Simulation summary

YCu4Al8 (Immm, No. 71) | PBE | DOS near E_F (about ±0.4 eV) 0.270 states/eV per atom
HfCoNiSi2 (I-4m2), (100) surface, 5.6 Å film | vdW-DF-cx | γ_surf 2.84 J m⁻²
Ni2InBi(100) surface (Pmn2_1, No. 31), 6.1 Å thick | r2SCAN | workfunction 4.43 eV
FeB-type LaSi (Pnma), (001) surface, 5.9 Å film | LDA | γ_surf 1.18 J m⁻²
Si2CGe (Pmn21), (100) surface, 8.5 Å film | PBE | ionisation energy 4.90 eV
delta-AuSn, Sb substitutional on Sn, 1 in every 16 substituted | MACE-MPA-0 (machine-learned potential) | ΔE_sub 0.21 eV
TaNb5O15 (P1, No. 1) | MACE-MPA-0 (machine-learned potential) | transverse sound velocity v_t of the polycrystalline aggregate 2.782 km s⁻¹ | Debye characteristic temperature from elastic data 388.0 K
SrCaOsH6 (F-43m, No. 216) | PBEsol | isotropic shear modulus μ (Hill approximation) 36.13 GPa | E_VRH 89.68 GPa | maximum zone-centre phonon frequency ω_max of the modelled cell 1907 cm^-1 | formation energy referenced to the Fm-3m phases of Sr2OsH6 and Ca2OsH6 11.15 meV per atom | polycrystalline Poisson's ratio ν (Hill average) 0.241 | longitudinal acoustic velocity (polycrystalline average) 4.431 km s⁻¹